{"formula": "Al2Cu12MgLi", "sg": "Imm2, No. 44", "case": "(010)-plane biaxial strain: -0.8%", "xc": "DFT-r2SCAN", "a [Å]": 5.125, "lattice constant b [Å]": 8.485, "length of lattice vector c [Å]": 8.841, "density [g/cm³]": 7.323, "average nearest-neighbour interatomic distance [Å]": 2.525, "shortest Li–X distance (X in the first shell) [Å]": 2.519}
{"formula": "PtCoTi6", "sg": "I4/mmm, No. 139", "case": "(001)-plane biaxial strain: -2%", "xc": "DFT-r2SCAN", "a [Å]": 4.246, "length of lattice vector c [Å]": 13.65, "density [g/cm³]": 7.305, "average nearest-neighbour interatomic distance [Å]": 2.683, "shortest Co–X distance (X in the first shell) [Å]": 2.647, "longest center-to-vertex distance in the Co coordination polyhedron [Å]": 2.647}
{"formula": "Sn2GeSeTe2", "sg": "P3m1", "case": "-1% biaxial strain in the (0001) plane", "xc": "DFT-r2SCAN", "a [Å]": 4.255, "length of lattice vector c [Å]": 22.55, "density [g/cm³]": 6.052, "average nearest-neighbour interatomic distance [Å]": 2.893, "shortest Ge–X distance (X in the first shell) [Å]": 2.848, "longest center-to-vertex distance in the Ge coordination polyhedron [Å]": 3.234}
{"formula": "BiAg6Au2", "sg": "Immm, No. 71", "case": "under 1.5 GPa", "xc": "DFT-r2SCAN", "remark": "doubtful: the k-mesh, or the interpolation on it, may be too coarse", "a [Å]": 3.077, "lattice constant b [Å]": 8.861, "length of lattice vector c [Å]": 12.23, "longest center-to-vertex distance in the Bi coordination polyhedron [Å]": 3.077}
{"formula": "CuCa2Ge2", "sg": "C2/m, No. 12", "case": "+0.5% uniaxial deformation along [100]", "xc": "DFT-r2SCAN", "a [Å]": 10.62, "lattice constant b [Å]": 4.347, "length of lattice vector c [Å]": 10.55, "density [g/cm³]": 4.500, "average nearest-neighbour interatomic distance [Å]": 2.732, "shortest Ge–X distance (X in the first shell) [Å]": 2.503}
{"formula": "AlTi2N", "sg": "P6_3/mmc, No. 194", "case": "+1.6% uniaxial deformation along [0001]", "xc": "DFT-r2SCAN", "a [Å]": 2.971, "length of lattice vector c [Å]": 13.83, "density [g/cm³]": 4.296, "average nearest-neighbour interatomic distance [Å]": 2.275, "shortest Ti–X distance (X in the first shell) [Å]": 2.083, "longest center-to-vertex distance in the Ti coordination polyhedron [Å]": 2.083, "experiment": "unstrained AlTi2N (H phase, P63/mmc): a = 2.991, c = 13.619 Å, density 4.3 g/cm³ (from X-ray lattice parameters)"}
{"formula": "V5Ge3", "sg": "P6_3/mcm, No. 193", "case": "-2% uniaxial deformation along [1-100]", "xc": "DFT-r2SCAN", "remark": "doubtful", "a [Å]": 7.170, "length of lattice vector c [Å]": 4.953, "density [g/cm³]": 7.018, "average nearest-neighbour interatomic distance [Å]": 2.465, "shortest Ge–X distance (X in the first shell) [Å]": 2.446, "longest center-to-vertex distance in the Ge coordination polyhedron [Å]": 2.974, "experiment": "unstrained V5Ge3 (D8_8 type, P63/mcm): a = 7.273, c = 4.958 Å (hot-pressed specimen with 40 at-% Ge, X-ray diffraction)"}
{"formula": "K3TeO3F3", "sg": "R3", "xc": "DFT-HSE06", "a [Å]": 6.291, "length of lattice vector c [Å]": 15.37, "density [g/cm³]": 3.309, "average nearest-neighbour interatomic distance [Å]": 2.146, "shortest F–X distance (X in the first shell) [Å]": 2.014, "longest center-to-vertex distance in the F coordination polyhedron [Å]": 2.014}
{"formula": "CI3F3Si", "sg": "C2/m, No. 12", "xc": "HSE06+D3", "a [Å]": 12.54, "lattice constant b [Å]": 10.98, "length of lattice vector c [Å]": 7.390, "density [g/cm³]": 3.166, "average nearest-neighbour interatomic distance [Å]": 1.823, "conventional unit cell angle β [degrees]": 99.70}
{"formula": "Nb2Ta5", "sg": "I4/mmm, No. 139", "xc": "DFT-r2SCAN", "a [Å]": 3.303, "length of lattice vector c [Å]": 23.18, "density [g/cm³]": 14.32, "average nearest-neighbour interatomic distance [Å]": 2.859}
{"formula": "4H(a)-TaSe2", "case": "(0001)-plane biaxial strain: +4.5%", "xc": "r2SCAN+D3(BJ)", "a [Å]": 3.607, "length of lattice vector c [Å]": 25.09, "density [g/cm³]": 7.963, "average nearest-neighbour interatomic distance [Å]": 2.633, "shortest Se–X distance (X in the first shell) [Å]": 2.630, "longest center-to-vertex distance in the Se coordination polyhedron [Å]": 2.636, "experiment": "unstrained TaSe2 (4H(a), P-6m2): a = 3.43, c = 25.55 Å; unstrained TaSe2 (4Ha, P-6m2): density 8.665 g/cm³"}
{"formula": "Co2NiAl5", "sg": "R-3m", "xc": "DFT-PBEsol", "a [Å]": 2.707, "length of lattice vector c [Å]": 51.24, "density [g/cm³]": 4.773, "average nearest-neighbour interatomic distance [Å]": 2.542, "shortest Co–X distance (X in the first shell) [Å]": 2.436, "longest center-to-vertex distance in the Co coordination polyhedron [Å]": 2.707}